Formula & Case & Method & Remark & Result \\
\hline
Al(CH₃CH(CH₂)CH₃)Cl* → Al(CH₃CH(CH₂)CH₃)* + Cl* on the Al/Ni-terminated NiAl(110) surface & - & rev-vdW-DF2 & this method missed its lab check; no saddle was found on the path; the top lies below the separated reactants or products & top of the proposed energy profile, referenced to the adsorbed reactant 0.42 eV \\
Mo monomer on Ru(0001) with a quarter of the first-layer atoms replaced by In & - & r²SCAN+rVV10 & this method missed its lab check on metal adatoms; the slab's magnetism may be an artefact; the added element's arrangement is assumed & Eb of the adatom relative to the free atom (negative = bound) -4.801 eV \\
the Σ3 (33-1)/(1 1 13)[1-10] asymmetric tilt grain boundary in fcc Al & - & GGA-PBEsol & not checked against measurements; a lower structure may exist; the cut leaves faces that lie above the crystal's plain ones & W_sep 1.99 J/m² \\
In-Ga-Zn oxide (amorphous, 2:1:2 metal atomic ratio) & O atom (bonded to 1 In and 3 Zn; 3.32 Å from the defect) at an O vacancy (charge 0; the missing O was bonded to 1 In and 2 Ga; nearest metals Ga at 1.6 Å, Ga at 1.6 Å, In at 2.7 Å, Ga at 3.2 Å and Zn at 3.3 Å) & r²SCAN & not checked against measurements; a learned potential made the glass; with the core hole its sign may differ & initial-state O 1s binding energy relative to the average for oxygen in the defect-free film -0.15 eV; change in the atom's initial-state O 1s binding energy on introducing the defect 0.07 eV \\
a-SiCN:H with 39 at.% H (modeled as Si₃₆N₂₂C₂₈H₅₄) & reaction Si-C + H2 → Si-H + H-C of one molecule with one Si-C bond, at a representative 1.92 Å Si–C bond, with the attacked Si coordinated by 2 N and 2 C, and the leaving C by 4 Si at 98°, 106° and 108° to that bond & r²SCAN on r²SCAN+rVV10 geometries & not checked against measurements; the glass is a bond-switching model & E(pre-reaction complex) − E(empty glass) − E(free molecule) -0.03 eV \\
van der Waals bilayer of MoSSe in AbA BcB registry with the Se sides of its two Se-Mo-S layers facing each other & bottom-up stacking notation, uppercase anions & rev-vdW-DF2 with spin-orbit coupling & not checked against measurements & E_VBM(Γ) − E_vac (top side) -6.084 eV; wavefunction weight on layer 1 from the bottom at the valence band edge Ev 45 %; wavefunction weight on layer 2 from the bottom at the valence band edge Ev 55 %; CBM energy at 0.55 of the distance from Γ to K, referenced to the top-surface vacuum level -4.813 eV; layer-projected weight of the conduction band minimum (CBM) on layer 1 from the bottom 57 %; layer-projected weight of the conduction band minimum (CBM) on layer 2 from the bottom 43 % \\
wurtzite GaN co-doped with Mg (16.7% of cation sites) and Hf (16.7% of cation sites) & (0001)-oriented film at +2% biaxial strain, single Ga₃₂Mg₈Hf₈N₄₈ special quasirandom structure, monodomain & GGA-PBEsol & the same calculation in r2SCAN+rVV10 missed its lab check & clamped-film piezoelectric coefficient d33,f along the film normal 11.89 pm/V \\
a-SiO₂ slab with 4.1 surface OH per nm² & reaction O-H* + HfCl4 → O-HfCl3* + HCl at a full inhibitor layer of trimethoxy(propyl)silane (bound by Si(nPr)(OMe)3 + H* → SiC5H13O2* + CH4O; 2.8 per nm²), less one molecule per cell,, 1.45 nm² supercell & r²SCAN+rVV10 & not checked against measurements; one patch of a glass that a learned potential made; the slab has a lower form & reaction energy from the separated reactants to the adsorbed products -1.12 eV \\
an O vacancy near the interface of orthorhombic Hf0.5Zr0.5O2(100) on amorphous SiO2 & 2.1 Å into the amorphous SiO2 from interface 2, at a site bonded to 2 Si & TASK & one site in one model; one charge is only metastable; the same calculation in HSE06 missed its lab check & thermodynamic transition level (+1/0) with respect to the valence band maximum of orthorhombic Hf₀.₅Zr₀.₅O₂ -0.02 eV \\
germanium-doped tetragonal-phase HfO₂ (P42/nmc), doping level 18.8% of cation sites & zero external stress, random alloy modelled by one Hf₂₆Ge₆O₆₄ SQS & GGA-PBEsol & not checked against measurements; the tetragonal cell is distorted, and is tetragonal only on average & shortest pseudocubic lattice parameter 4.979 Å; intermediate pseudocubic lattice parameter 5.024 Å; long-axis lattice parameter of the pseudocubic cell 5.243 Å \\
a single Mo adatom on Cu(100) with Ir in a quarter of its top layer & - & transition-state theory on RPBE with r²SCAN+rVV10's prefactor & not checked against measurements; the adatom is metastable, as it's lower once it enters or rearranges the surface; functionals disagree on its spin; the added element's arrangement is assumed; the prefactor is assumed, and may be tenfold off & per-path rate constant for adatom exchange with a surface atom at 25 °C 6.2e+08 s⁻¹; per-path rate constant for adatom exchange with a surface atom at 100 °C 4.5e+09 s⁻¹; per-path rate constant for adatom exchange with a surface atom at 250 °C 4.3e+10 s⁻¹; per-path rate constant for adatom exchange with a surface atom at 400 °C 1.5e+11 s⁻¹ \\
AlCl₃ on bare alpha-Al₂O₃(0001) & 0.73 intact molecules per nm² & RPBE-D3//r²SCAN+rVV10 & not checked against measurements & ΔE_ads relative to ½ Al₂Cl₆(g) -4.51 eV \\